Rb₂SbP (space group P2₁2₁2₁), temperature: 300
functional: Boltzmann equation in PET-MAD, on a structure that the potential relaxed and DFT didn't
average κL at room temperature (MLIP, BTE): 0.56 W/mK
κL along the highest-κL direction (BTE, MLIP, 300 K): 0.70 W/mK
lattice contribution to the thermal conductivity at room temperature, minimized over direction (Boltzmann equation, ML interatomic potential): 0.45 W/mK
max/min LTC anisotropy at room temperature (MLIP-BTE): 1.58
average lattice thermal conductivity without isotope scattering at room temperature from the Boltzmann transport equation with a machine-learned interatomic potential: 0.56 W/mK
mean relative phonon linewidth at room temperature (BTE, machine-learning potential): 3.6 %

NbSbO₄ (space group Cc)
functional: G₀W₀@r²SCAN (with r²SCAN's spin-orbit coupling added)
calculated minimum direct band gap (G0W0+SOC): 4.31 eV
calculated minimum direct gap minus fundamental gap from G0W0 with spin-orbit coupling: 0.08 eV